Within r²SCAN, interstitial H near the interface of GeO2 on Ge(001) (2.4 Å into the amorphous GeO2 from interface 1, bonded to 1 O at charge +1, bonded to 1 O at charge -1) (remark: one site in one model; shallow levels aren't counted; the H stays a proton, with its electrons on the stack's own atoms) is found to have a charge state stable for all Fermi levels in the Ge band gap of -1 e. missing O atom near the interface of an Al$_2$O$_3$ film on Ge(001) (3.4 Å inside the a-Al$_2$O$_3$ layer, measured from interface 2 at the lower Ge (001) face, site with 3 Al neighbours) was studied in HSE06 (remark: one site in one model; shallow levels aren't counted; a nearby site is lower; a lower state of another sort isn't counted; includes a wider rearrangement of the stack; a lower structure may be missing), where its charge state stable for all Fermi levels in the Ge band gap equals 2 e. a Ge dangling bond (backed by two Ge and one O) with added OH near the interface of HfO2 on Ge(001) (0.3 Å from the bottom HfO$_2$/Ge(001) interface (interface 2), on the Ge side) was studied in r²SCAN (remark: one site in one model; shallow levels aren't counted; a lower structure may be missing; the passivant also bonds to other atoms; includes a wider rearrangement of the stack), where its charge state stable for all Fermi levels in the Ge band gap equals 0.00 e.